{"compound": "Cs4NiO4", "space_group": "C2/m", "method": "optPBE-vdW", "net magnetization [μB per atom]": 0.22}
{"compound": "Ti5Mn4Co", "space_group": "P4/mmm", "system": "(110) surface, 8.3-Å-thick slab", "method": "BLYP", "remark": "doubtful", "net magnetization [μB per atom]": 0.49}
{"compound": "CsFeI2Br", "space_group": "C2/m", "method": "r²SCAN", "net magnetization [μB per atom]": 0.80}
{"compound": "Co2Ni3", "space_group": "R-3m", "system": "(0001) surface, 10.0 Å film", "method": "r²SCAN+rVV10", "net magnetization [μB per atom]": 1.18}